{"formula": "neutral Ti atom interacting with a neutral Cs atom in vacuum", "case": "b = 0 trajectory on the lowest electronic state found, as a function of relative translational energy", "xc": "scalar-relativistic LDA", "remark": "not checked against measurements", "classical turning point at 1000 eV [angstrom]": 0.613, "classical turning point at 3000 eV [angstrom]": 0.4311}
{"formula": "4H-SiC", "sg": "No. 186", "case": "point defect Al_C, lowest formation energy configuration for each q", "xc": "HSE06", "remark": "the same atoms are lower as another defect; its two charges lie on unlike sites or axes; not checked against measurements", "ε(0/-1) − E_VBM at ΔV/V = -1.5% (hydrostatic) [eV]": 1.916, "ε(0/-1) − E_VBM at ΔV/V = +1.5% (hydrostatic) [eV]": 1.849, "defect level E(0/-1) − Ev, (001) biaxial strain of -2% [eV]": 1.983, "defect level E(0/-1) − Ev, (001) biaxial strain of +2% [eV]": 1.644, "(0/-1) charge transition level above the VBM at +1% strain under uniaxial stress along [100], most favorable defect orientation [eV]": 1.868}
{"formula": "the gas-phase dissociative electron attachment e⁻ + WO2(OiPr)2 → WO2(OiPr) + OiPr⁻", "xc": "r²SCAN-D4//ωB97X-D3(BJ)", "remark": "not checked against measurements", "thermochemical onset at 0 K [eV]": 3.04}
{"formula": "Si3N4", "case": "Si recoil, β-Si3N4 lattice, 182 atoms, T = 0 K, primary knock-on atom with 4 bonds to N, launched along [-0.11 -0.13 0.24 1] at 23° to the vector to a bonded neighbour, aimed to miss the N atom 1.6 Å ahead by 0.7 Å", "xc": "r²SCAN molecular dynamics", "maximum PKA displacement at a recoil energy of 42.8 eV [angstrom]": 2.30, "maximum PKA displacement at a recoil energy of 51.4 eV [angstrom]": 2.53, "maximum PKA displacement at a recoil energy of 56.3 eV [angstrom]": 2.64, "maximum PKA displacement at a recoil energy of 61.6 eV [angstrom]": 2.74}